Calculated properties

At the DFT-HSE06 level, O migration by the interstitial mechanism in 4H-SiC in P63mc (path: the lowest for long-range travel within one plane, charge 0) (remark: a rival form or path lies close; not checked against measurements) shows a minimum eigenvalue of ΔPij = Pij(saddle) − ⟨Pij(ground state)⟩, averaged over orientations, P being the elastic dipole tensor (positive for expansion) of -24.4 eV, a middle principal value of the elastic dipole difference between the transition state and the orientational average of the ground state, positive for expansion of 11.0 eV and a max. principal value of the migration dipole tensor, transition state minus orientational average of the ground state (> 0 for expansion) of 15.0 eV.